{"compound": "β-PbF2", "measured": "band gap = 5.0 eV (CaF2 type, approximate)", "method": "r²SCAN", "calculated band gap [eV]": 4.9}
{"compound": "Ir2OsO6", "space_group": "P42/mnm", "method": "r²SCAN", "volume [Å³/atom]": 11}
{"compound": "HfTa2W4", "space_group": "P1", "method": "r²SCAN", "energy above competing phases [meV/atom]": 59, "states at Fermi level [per eV per atom]": 0.49}
{"compound": "Sc2NiCu", "space_group": "P4/mmm", "system": "(110) surface, no spin", "method": "r²SCAN", "work function [eV]": 3.5}
{"compound": "rutile FeO2", "method": "r2SCANh", "magnetic moment [μB/atom]": 0.0}
{"compound": "Mg2Sc2Te5", "space_group": "C2/m", "method": "r2SCAN+rVV10", "calculated least direct gap [eV]": 0.89}
{"compound": "PbCu2O4", "space_group": "I41/a", "method": "r²SCAN", "density [g/cm³]": 8.65, "energy above competing phases [meV/atom]": 4}
{"compound": "trigonal LiCsCl2", "space_group": "P3121", "method": "PBE0", "formation energy [eV/atom]": -2.1}